DFT results

We ran HSE06 on r2SCAN geometries on an O atom (bonded to 1 In and 3 Zn; 2.98 Å from the defect) at an O vacancy holding two H (charge +2; as one H on metal and a hydroxyl; the missing O was bonded to 2 In and 2 Zn; nearest metals Zn at 1.9 Å, Zn at 1.9 Å, In at 2.6 Å, In at 2.9 Å and Zn at 3.3 Å) in amorphous oxide of In and Zn in the atomic ratio 1:5 (remark: such values missed their lab check; a learned potential made the glass) and found that its nuclear quadrupole coupling constant C_Q of ¹⁷O is -3.91 MHz.

When an O atom (bonded to 3 Ga at 1.85 to 1.87 Å) in amorphous oxide of In and Ga in the atomic ratio 1:5 (melt-quench model no. 4, without defects) is calculated with r2SCAN with semicore states (remark: such values missed their lab check; a learned potential made the glass), the nuclear quadrupole coupling constant C_Q of ¹⁷O is 5.01 MHz.

When an O atom (bonded to 2 In and 2 Zn at 1.97 to 2.14 Å) in amorphous 3:1:1 indium-gallium-zinc oxide (melt-quench model no. 6, without defects) is calculated with LAK on r2SCAN geometries (remark: such values missed their lab check; a learned potential made the glass), the nuclear quadrupole coupling constant C_Q of ¹⁷O is 3.01 MHz.

We ran LAK on r2SCAN geometries on an O atom (bonded to 3 In at 2.11 to 2.13 Å) in amorphous oxide of In and Zn in the atomic ratio 2:1 (melt-quench model no. 8, without defects) (remark: such values missed their lab check; a learned potential made the glass) and found that its nuclear quadrupole coupling constant C_Q of ¹⁷O is 2.78 MHz.

We ran r²SCAN on an O atom (bonded to 2 Ga; to 2 Ga and 1 Zn without the defect; 1.68 Å from the defect) at interstitial H (charge +1; as a hydroxyl; nearest metals Ga at 2.3 Å, Ga at 2.4 Å, Ga at 2.6 Å, Ga at 3.3 Å and Ga at 3.3 Å) in amorphous oxide of Ga and Zn in the atomic ratio 2:1 (remark: such values missed their lab check; a learned potential made the glass) and found that its nuclear quadrupole coupling constant C_Q of ¹⁷O is -4.94 MHz and its quadrupolar asymmetry is 0.84.

We ran r²SCAN on an O atom (bonded to 2 In and 2 Zn; 3.71 Å from the defect) at an O vacancy holding two H (charge +2; as one H on metal and a hydroxyl; the missing O was bonded to 2 In and 2 Zn; nearest metals Zn at 1.9 Å, In at 2.4 Å, Zn at 2.7 Å, In at 2.7 Å and Zn at 3.1 Å) in amorphous oxide of In and Zn in the atomic ratio 1:2 (remark: such values missed their lab check; a learned potential made the glass) and found that its nuclear quadrupole coupling constant C_Q of ¹⁷O is 2.76 MHz and its quadrupolar asymmetry is 0.56.

We ran r²SCAN on an O atom (bonded to 2 In and 2 Zn; 2.85 Å from the defect) at an O vacancy holding one H (charge +1; as H on metal; the missing O was bonded to 1 In and 3 Zn; nearest metals Zn at 2.0 Å, In at 2.2 Å, Zn at 2.3 Å, In at 3.0 Å and Zn at 3.1 Å) in amorphous oxide of In and Zn in the atomic ratio 1:1 (remark: such values missed their lab check; a learned potential made the glass; includes a lasting rearrangement of the glass) and found that its nuclear quadrupole coupling constant C_Q of ¹⁷O is -1.42 MHz and its quadrupolar asymmetry is 0.55.

When an O atom (neighbours Ga at 1.88 Å (which has 4 O), Ga at 1.93 Å (4 O), In at 2.13 Å (6 O); 1.45 Å from the defect) at an O vacancy (charge +2; the missing O was bonded to 1 In and 2 Ga; nearest metals Ga at 1.7 Å, In at 2.3 Å, Ga at 2.9 Å, Ga at 3.0 Å and In at 3.5 Å) in amorphous 3:2:1 indium-gallium-zinc oxide is calculated with HSE06 on r2SCAN geometries (remark: such values missed their lab check; a learned potential made the glass), the nuclear quadrupole coupling constant C_Q of ¹⁷O is 6.59 MHz and the quadrupolar asymmetry is 0.51.

We ran HSE06 on r2SCAN geometries on an O atom (bonded to 1 Ga and 2 Zn; 2.69 Å from the defect) at an O vacancy holding one H (charge -1; as H on metal; the missing O was bonded to 1 Ga and 3 Zn; nearest metals Ga at 1.7 Å, Zn at 1.9 Å, Zn at 2.1 Å, Zn at 2.3 Å and Ga at 3.5 Å) in amorphous oxide of Ga and Zn in the atomic ratio 1:2 (remark: such values missed their lab check; a learned potential made the glass; metals trap two of the electrons, and in HSE06 such forms are almost never as stable as charge +1; the sign means little, as η is near 1) and found that its nuclear quadrupole coupling constant C_Q of ¹⁷O is 4.59 MHz.

We ran HSE06 on r2SCAN geometries on an O atom (bonded to 3 Ga; 3.18 Å from the defect) at interstitial H (charge -1; as a hydroxyl; nearest metals Ga at 2.4 Å, Ga at 2.5 Å, Ga at 2.9 Å, Ga at 3.0 Å and Ga at 3.2 Å) in amorphous Ga-Zn oxide (Ga:Zn = 5:1) (remark: such values missed their lab check; a learned potential made the glass; metals trap two of the electrons; includes a lasting rearrangement of the glass) and found that its nuclear quadrupole coupling constant C_Q of ¹⁷O is 5.49 MHz.

When an O atom (bonded to 1 In and 2 Ga; to 2 In and 2 Ga without the defect; 2.98 Å from the defect) at interstitial H (charge -1; as a hydroxyl; nearest metals In at 2.8 Å, In at 2.9 Å, Ga at 2.9 Å, In at 3.0 Å and In at 3.1 Å) in amorphous In-Ga oxide (In:Ga = 2:1) is calculated with HSE06 on r2SCAN geometries (remark: such values missed their lab check; a learned potential made the glass; metals trap two of the electrons, and in HSE06 such forms are almost never as stable as charge +1; includes a lasting rearrangement of the glass; the sign means little, as η is near 1), the nuclear quadrupole coupling constant C_Q of ¹⁷O is -4.29 MHz.

When an O atom (bonded to 1 In and 2 Ga at 1.87 to 2.05 Å) in amorphous In-Ga oxide (In:Ga = 1:2) (defect-free, quenched sample 5) is calculated with r2SCAN with semicore states (remark: such values missed their lab check; a learned potential made the glass), the nuclear quadrupole coupling constant C_Q of ¹⁷O is 4.04 MHz.

We ran r2SCAN with semicore states on an O atom (bonded to 1 In and 2 Ga at 1.83 to 2.31 Å) in amorphous 1:3:6 indium-gallium-zinc oxide (melt-quench model no. 8, without defects) (remark: such values missed their lab check; a learned potential made the glass) and found that its nuclear quadrupole coupling constant C_Q of ¹⁷O is 5.38 MHz.

When an O atom (bonded to 3 Ga; 2.84 Å from the defect) at an O vacancy (charge +2; the missing O was bonded to 1 In and 2 Ga; nearest metals Ga at 2.1 Å, In at 2.3 Å, Ga at 2.4 Å, Ga at 3.0 Å and In at 3.5 Å) in amorphous oxide of In and Ga in the atomic ratio 1:1 is calculated with r²SCAN (remark: such values missed their lab check; a learned potential made the glass), the nuclear quadrupole coupling constant C_Q of ¹⁷O is 5.01 MHz and the quadrupolar asymmetry is 0.45.

We ran r²SCAN on an O atom (bonded to 3 In and 1 Zn; 2.90 Å from the defect) at an O vacancy (charge +2; the missing O was bonded to 2 In and 1 Ga; nearest metals Ga at 2.1 Å, In at 2.4 Å, In at 2.4 Å, Zn at 2.9 Å and In at 3.5 Å) in amorphous 10:1:1 indium-gallium-zinc oxide (remark: such values missed their lab check; a learned potential made the glass) and found that its nuclear quadrupole coupling constant C_Q of ¹⁷O is -2.74 MHz and its quadrupolar asymmetry is 0.54.

When an O atom (bonded to 2 In, 1 Ga and 1 Zn; 2.73 Å from the defect) at an O vacancy holding two H (charge +2; as one H on metal and a hydroxyl; the missing O was bonded to 2 In and 2 Zn; nearest metals In at 2.1 Å, In at 2.1 Å, Zn at 2.2 Å, Zn at 2.5 Å and Ga at 3.4 Å) in melt-quenched amorphous InGaZnO4 (quench rate 3 K/ps) is calculated with HSE06 on r2SCAN geometries (remark: such values missed their lab check; a learned potential made the glass), the nuclear quadrupole coupling constant C_Q of ¹⁷O is -3.00 MHz.

We ran LAK on r2SCAN geometries on an O atom (bonded to 4 In; to 3 In without the defect; 3.74 Å from the defect) at interstitial H (charge -1; as a hydroxyl; nearest metals In at 2.6 Å, In at 2.7 Å, In at 2.9 Å, In at 3.2 Å and In at 3.2 Å) in amorphous In2O3 (remark: such values missed their lab check; a learned potential made the glass; metals trap two of the electrons, and in HSE06 such forms are almost never as stable as charge +1; includes a lasting rearrangement of the glass) and found that its nuclear quadrupole coupling constant C_Q of ¹⁷O is 3.73 MHz.

When an O atom (bonded to 4 In at 2.13 to 2.23 Å) in amorphous In-Zn oxide (In:Zn = 5:1) (defect-free, quenched sample 5) is calculated with LAK on r2SCAN geometries (remark: such values missed their lab check; a learned potential made the glass), the nuclear quadrupole coupling constant C_Q of ¹⁷O is 1.94 MHz.

When an O atom (bonded to 1 In and 2 Ga; 3.97 Å from the defect) at interstitial H (charge +1; as a hydroxyl; nearest metals Ga at 2.5 Å, Zn at 2.6 Å, Zn at 2.8 Å, In at 2.9 Å and In at 2.9 Å) in amorphous 2:3:1 indium-gallium-zinc oxide is calculated with HSE06 on r2SCAN geometries (remark: such values missed their lab check; a learned potential made the glass), the nuclear quadrupole coupling constant C_Q of ¹⁷O is 5.17 MHz.

When an O atom (bonded to 3 Ga at 1.86 to 1.89 Å) in amorphous oxide of Ga and Zn in the atomic ratio 1:1 (melt-quench model no. 6, without defects) is calculated with r2SCAN with semicore states (remark: such values missed their lab check; a learned potential made the glass), the nuclear quadrupole coupling constant C_Q of ¹⁷O is 6.00 MHz.

We ran LAK on r2SCAN geometries on an O atom (of a hydroxyl; neighbours In at 2.11 Å (which has 5 O), In at 2.17 Å (5 O); H at 0.974 Å; 0.97 Å from the defect) at interstitial H (charge -1; as a hydroxyl; nearest metals Ga at 2.5 Å, In at 2.7 Å, In at 2.8 Å, In at 3.2 Å and Ga at 3.2 Å) in amorphous 1:4:1 indium-gallium-zinc oxide (remark: such values missed their lab check; a learned potential made the glass; metals trap two of the electrons, and in HSE06 such forms are almost never as stable as charge +1; the sign means little, as η is near 1) and found that its nuclear quadrupole coupling constant C_Q of ¹⁷O is -6.81 MHz and its quadrupolar asymmetry is 0.90.